2H-molybdenum(IV) telluride (P6<sub>3</sub>/mmc, #194), +1.5% equibiaxial strain in (0001) by rev-vdW-DF2 => a-axis lattice constant 3.587 angstrom, lattice parameter c 13.95 angstrom, D<sub>calc</sub> 7.500 g cm⁻³, average nearest-neighbour interatomic distance 2.742 angstrom, minimum first-shell coordination distance d<sub>min</sub> of Mo 2.742 angstrom, longest Mo–neighbour distance in the first coordination sphere 2.742 angstrom [measured: unstrained MoTe2 (C7, P63/mmc): a = 3.51, c = 14 Å; unstrained MoTe2 (hexagonal, P63/mmc): density 7.7 g/cm³ (298 K)]
tetragonal Ba<sub>2</sub>LiScO<sub>4</sub> (P4/mmm, #123), +0.5% equibiaxial strain in (001) by rigid-ion Morse (force field) => strain-induced change in total energy 0.405 meV/atom, mean in-plane stress (negative in compression) 0.710 GPa
cubic ZrGa<sub>3</sub> (Pm-3m, #221) by DFT-LDA (remark: doubtful) => density of states within about 0.2 eV of the Fermi energy 0.464 states/eV per atom, mean Fermi velocity ⟨v<sub>F</sub>⟩ 7.237 10⁵ m/s
trigonal In<sub>3</sub>ScAl<sub>2</sub>N<sub>6</sub> (P31m, #157), -2.4% strain applied along the [11-20] axis by DFT (PBE) (remark: doubtful) => average high-frequency dielectric constant 6.470, isotropically averaged refractive index n(λ → ∞) 2.544
tetragonal SnGeO<sub>4</sub> (I4<sub>1</sub>/a, #88) by revPBE (remark: doubtful) => harmonic average of the effective mass of holes over crystal directions 6.830 m_e
phenacite-type germanium(IV) nitride, -2.4% equibiaxial strain in (0001) by DFT (PBEsol) => cell volume per atom 12 Å^3/atom
orthorhombic SnTiO<sub>3</sub> (Imma, #74) by DFT (PBE) (remark: doubtful) => effective mass of electrons 0.88 m_e
La2YTiO6 (P3m1) by DFT (PBE) => cell volume per atom 14 Å^3/atom